DFT results

When In on Zn's site next to a vacancy of Zn in wurtzite ZnO in P63mc (charge -1, atom: O with 3 Zn at 1.88 to 1.89 Å, 2.1 Å from the defect) is calculated with HSE06 ΔSCF on r²SCAN geometries (remark: such values missed their lab check), the change in oxygen 1s binding energy from its perfect-crystal value is -1.60 eV.

We ran LAK ΔSCF on r²SCAN geometries on an O atom (of a hydroxyl; neighbours Zn at 1.95 Å (which has 4 O), Zn at 2.07 Å (4 O), In at 2.35 Å (6 O); H at 0.969 Å; 0.97 Å from the defect) at interstitial H (charge +1; as a hydroxyl; nearest metals Zn at 2.4 Å, Zn at 2.5 Å, In at 2.7 Å, Ga at 3.5 Å and In at 3.6 Å) in a-InGaZnO4 (low density, 5.24 g/cc) (remark: a learned potential made the glass; without the cell's charged background, about 0.2 eV higher per unit of positive charge) and found that its oxygen 1s core-level binding energy minus its mean value in the film without defects is 2.17 eV.

We ran RPBE ΔSCF on r²SCAN+rVV10 geometries on an O atom (bonded to H, and to Ir of the surface) of intact adsorbed OH on Ir(111), with a quarter layer of O in fcc hollows (2×2) (coverage 0.98 per nm²) (remark: not checked against measurements) and found that its E_B(O 1s) + Φ(adsorbate-free surface) − E_B(O 1s of O bonded to 2 H in gas-phase H2O) is -4.85 eV.

We ran LAK ΔSCF on r²SCAN geometries on a hydroxyl's O at an O vacancy holding two H (charge +2) in amorphous In-Ga-Zn-O (In:Ga:Zn = 1:1:2) (remark: a learned potential made the glass; without the cell's charged background, about 0.2 eV higher per unit of positive charge; some sites include a lasting rearrangement of the glass) and found that its mean O 1s core-level binding-energy shift over 5 sites (relative to the O mean in the defect-free film) is 1.85 eV, its ΔBE(O 1s) relative to the O mean in the defect-free film (min of 5 sites) is 1.49 eV and its ΔBE(O 1s) relative to the O mean in the defect-free film (max of 5 sites) is 2.14 eV.

We ran PBEsol ΔSCF on r²SCAN geometries on the aluminum–aluminum complex (Al_{Hf}–Al_{Hf}) in monoclinic HfO2 in P21/c (charge 0, atom: O with 1 O at 1.48 Å, 1 Al at 1.86 Å and 1 Hf at 2.36 Å, 1.9 Å from the defect) (remark: such values missed their lab check) and found that its O 1s core-level shift relative to the same site in the perfect crystal is 1.86 eV and its O 1s binding energy minus its site-averaged value in the defect-free lattice is 2.10 eV.

When an O atom (bonded to C, and to Ti of the surface) of intact adsorbed tBuCOOH on bare TiN(100) (coverage 0.86 per nm²) is calculated with r²SCAN ΔSCF on r²SCAN+rVV10 geometries (remark: not checked against measurements; at best metastable, as a reacted form is lower; the hole is probably overscreened in this small cell), the core-level O 1s binding-energy shift (relative to O bonded to C in gaseous tBuCOOH, after adding the adsorbate-free surface's work function) is -3.80 eV and the final-state (screening) part of the O 1s shift (relative to O bonded to C in gaseous tBuCOOH, after adding the adsorbate-free surface's work function) is -2.84 eV.

We ran r²SCAN ΔSCF on As on Si's site next to B on Si's site in α-quartz SiO2 in P3221 (charge 0, atom: O with 1 As at 1.64 Å and 1 B at 1.71 Å, 1.6 Å from the defect) (remark: such values missed their lab check) and found that its change in oxygen 1s binding energy from its perfect-crystal value is -0.29 eV, its initial-state component of the oxygen 1s XPS chemical shift, referenced to the defect-free host is 0.52 eV and its final-state term of the O 1s CLS (referenced to the defect-free bulk) is -0.81 eV.

When an O atom (bonded to 3 Al at 1.73 to 1.89 Å; 1.8 Å from the defect's centre; 3.1 Å into the amorphous Al2O3 from the interface) at an O vacancy (charge +2; 1.9 Å into the amorphous Al2O3 from the interface) in a stack of a-HfO2/a-Al2O3 stack is calculated with HSE06 ΔSCF (remark: atoms' shifts narrowly missed their lab check; one small model of the interface; includes a wider rearrangement of the stack), the O 1s core-level shift (CLS) referenced to the same atom in the defect-free cell is 0.97 eV.

We ran r²SCAN ΔSCF on HSE06 geometries on an O atom (bonded to 3 Si at 1.77 to 1.81 Å; 1.8 Å from the defect's centre; 3.7 Å into the amorphous SiO2 from the interface) at a Si dangling bond (backed by three O) (charge +1; 4.0 Å into the amorphous SiO2 from the interface) in a stack of SiO2 film on the Si(110) substrate (remark: atoms' shifts narrowly missed their lab check; one small model of the interface; atoms move off their sites) and found that its O 1s core-level shift with respect to the mean binding energy in the interior of a-SiO2 without the defect is 2.64 eV.

We ran HSE06 ΔSCF on r²SCAN geometries on an O atom (neighbours Ga at 1.87 Å (which has 4 O), Ga at 1.91 Å (4 O), Ga at 1.93 Å (4 O); 1.81 Å from the defect) at an O vacancy (charge +2; the missing O was bonded to 2 Ga and 2 Zn; nearest metals Ga at 2.2 Å, Ga at 2.4 Å, Zn at 2.5 Å, Zn at 2.7 Å and Ga at 3.0 Å) in a-GaZnO (Ga:Zn = 5:1) (remark: not checked against measurements; a learned potential made the glass; includes a lasting rearrangement of the glass; without the cell's charged background, about 0.2 eV higher per unit of positive charge) and found that its oxygen 1s core-level binding energy minus its mean value in the film without defects is 1.72 eV.

When an aluminum interstitial in sapphire (Al2O3) (charge -1, atom: O with 4 Al at 1.82 to 1.95 Å and 2 O at 2.32 to 2.38 Å, 1.9 Å from the defect) is calculated with r²SCAN ΔSCF (remark: such values missed their lab check), the change in oxygen 1s binding energy from its perfect-crystal value is -1.40 eV, the initial-state component of the oxygen 1s XPS chemical shift, referenced to the defect-free host is -1.13 eV and the final-state term of the O 1s CLS (referenced to the defect-free bulk) is -0.27 eV.

When an O atom (bonded to 2 Si at 1.61 to 1.62 Å with an angle of 144°; 5.9 Å into the amorphous SiO2 from the interface) in a stack of o-Hf0.5Zr0.5O2(100) on a-SiO2 is calculated with PBEsol ΔSCF on HSE06 geometries (remark: atoms' shifts narrowly missed their lab check; one small model of the interface; the alloy is an ordered stand-in; includes this model's interface dipole), the O 1s BE shift (vs. mean line inside orthorhombic Hf0.5Zr0.5O2) is 2.02 eV, the initial-state part of the O 1s shift (relative to the mean line inside the orthorhombic Hf0.5Zr0.5O2) is 0.18 eV and the final-state (screening) part of the O 1s shift (relative to the mean line inside the orthorhombic Hf0.5Zr0.5O2) is 1.84 eV.

We ran LAK ΔSCF on r²SCAN geometries on an O atom (neighbours Ga at 1.86 Å (which has 4 O), Ga at 1.88 Å (4 O), Ga at 1.89 Å (4 O)) in amorphous In-Ga-Zn oxide (In:Ga:Zn = 1:3:2) (defect-free, quenched sample 4) (remark: not checked against measurements; a learned potential made the glass) and found that its oxygen 1s core-level binding energy minus its mean value in the film without defects is 0.95 eV.

We ran HSE06 ΔSCF on an O atom (bonded to 3 Al at 1.77 to 1.91 Å; 2.4 Å from the defect's centre; 2.8 Å into the amorphous Al2O3 from the interface at the Ga face (0001) of GaN) at an O vacancy (charge 0; 0.8 Å into the amorphous Al2O3 from the interface at the Ga face (0001) of GaN) in a stack of Al2O3 on GaN(0001) (remark: atoms' shifts narrowly missed their lab check; one small model of the interface; the glass has partly ordered) and found that its O 1s core-level shift with respect to the mean binding energy in the interior of a-Al2O3 without the defect is -0.72 eV.

We ran HSE06 ΔSCF on an O atom (bonded to 3 Al at 1.75 to 1.87 Å; 1.4 Å into the amorphous Al2O3 from the interface) in a stack of Al2O3 on In0.5Ga0.5As(001) (cation-term.) (remark: atoms' shifts narrowly missed their lab check; one small model of the interface; the alloy is an ordered stand-in) and found that its O 1s CLS vs. mean BE inside a-Al2O3 is -0.69 eV.

We ran r²SCAN ΔSCF on an O atom (neighbours Ga at 1.87 Å (which has 3 O), In at 2.06 Å (6 O), In at 2.11 Å (6 O); 3.18 Å from the defect) at an O vacancy holding one H (charge -1; as H on metal; the missing O was bonded to 3 In and 1 Ga; nearest metals Ga at 1.6 Å, In at 1.7 Å, In at 2.3 Å, In at 2.5 Å and Ga at 3.7 Å) in amorphous In-Ga-Zn-O (In:Ga:Zn = 3:2:1) (remark: not checked against measurements; a learned potential made the glass; it may ionize in a larger cell; metals trap two of the electrons, and in HSE06 such forms are almost never as stable as charge +1; without the cell's charged background, about 0.2 eV higher per unit of positive charge) and found that its oxygen 1s core-level binding energy minus its mean value in the film without defects is -0.77 eV.